mBEEF gives W on the vanadium site in cubic intermetallic VCo3 in #221 (on 1 of 8 sublattice sites) a mean density of states in a window of roughly ±0.4 eV centred on EF of 0.688 states/eV per atom.

DFT-HSE06 predicts that a neutral Zr vacancy in tetragonal intermetallic Zr4IrGa in #97 (cell size N_atoms = 24) has a mean density of states in a window of roughly ±0.4 eV centred on EF of 0.824 states/eV per atom.

HISS gives a neutral Zr vacancy in tetragonal intermetallic ZrIn3 in #139 (cell size N_atoms = 36) a mean density of states in a window of roughly ±0.4 eV centred on EF of 0.307 states/eV per atom.

DFT-PBEsol gives monoclinic intermetallic Co4PtNiAl2 in #12 a mean density of states in a window of roughly ±0.4 eV centred on EF of 1.110 states/eV per atom, a spin polarization near the Fermi level of -52.77 % and a maximum atom-resolved spin moment of 1.350 Bohr magnetons.

DFT-HSE06 predicts that Cl on the O site (next to 4 La) in cubic lanthanum iridium oxide La2Ir2O7 in #227 (on 1 of 28 sublattice sites) has a mean density of states in a window of roughly ±0.4 eV centred on EF of 0.273 states/eV per atom.

DFT (LDA) gives triclinic intermetallic MoRuIr6Co4 in #2 a mean density of states in a window of roughly ±0.4 eV centred on EF of 1.217 states/eV per atom, a spin polarization near the Fermi level of -3.15 % and a maximum atom-resolved spin moment of 0.373 Bohr magnetons.

DFT-HSE06 predicts that ZrNi2Si2 in I4/mmm has a mean density of states in a window of roughly ±0.4 eV centred on EF of 0.392 states/eV per atom.

vdW-DF-C09 predicts that tetragonal barium titanium rhodium phosphide BaTiRhP2 in #119 has a mean density of states in a window of roughly ±0.4 eV centred on EF of 0.484 states/eV per atom.

OFR2 predicts that Sn on the Al site (next to 2 Al, 4 B and 8 Fe) in tetragonal iron aluminum boride Fe4Al3B2 in #123 (on 1 of 12 sublattice sites) has a mean density of states in a window of roughly ±0.4 eV centred on EF of 0.503 states/eV per atom.

vdW-DF-cx gives cubic calcium silver nitride Ca6Ag16N in #229 a mean density of states in a window of roughly ±0.4 eV centred on EF of 0.373 states/eV per atom.

DFT-HSE06 predicts that a neutral P vacancy (6-fold site) in YRu6P4 in P-6m2 (33-atom cell) (remark: doubtful: the average over energy may be far from the value at the Fermi level itself, and can even change the other way) has a mean density of states in a window of roughly ±0.4 eV centred on EF of 0.352 states/eV per atom.

DFT-r2SCAN gives monoclinic Sc5SiSe2S3 in #12 a mean density of states in a window of roughly ±0.4 eV centred on EF of 0.227 states/eV per atom and an enthalpy of mixing ΔH_mix from the C2/m end members Sc5SiSe5 and Sc5SiS5 of 12.15 meV atom⁻¹.